Simulation summary

| Formula | Symmetry | System | Functional | Remark | Result |
|---|---|---|---|---|---|
| TiAu4 | I4/m | +0.5% [100] uniaxial strain | PBEsol | - | density of states within about 0.2 eV of the Fermi level 0.673 states/eV per atom; energy relative to the unstrained cell 0.092 meV/atom; uniaxial stress, positive in tension 0.490 GPa |
| Ti3HfC4 | Cmmm | biaxial ε∥ = -1%, (001) plane | TM | - | density of states within about 0.2 eV of the Fermi level 0.145 states/eV per atom; energy relative to the unstrained cell 3.956 meV/atom; mean in-plane stress, positive in tension -5.746 GPa |
| Fe2AuCo2NiGa2 | P-4m2 | - | r²SCAN | doubtful: it relaxed to a cell whose proportions differ from the given one's by over 8% | density of states within about 0.2 eV of the Fermi level 0.462 states/eV per atom; spin polarisation near the Fermi level -37.36 %; shear modulus (Hill average) 60.08 GPa; Young's modulus (Hill average) 160.0 GPa; elastic constant C11 228.2 GPa; elastic constant C12 77.80 GPa |
| YIn2AlSb4 | I4/mmm | - | LAK | - | density of states within about 0.2 eV of the Fermi level 0.484 states/eV per atom |